First-principles data

## HfGeO$_{4}$ (space group Cmmm)
RPBE results
calculated electronic band gap: 1.75 eV